ScYS₃ [No. 62] | HSE06 | electronic permittivity 6.66 | refractive index 2.58 | birefringence 0.068 | reflectance below the gap 0.195 | electronic polarisability 16.6 Å³ per formula unit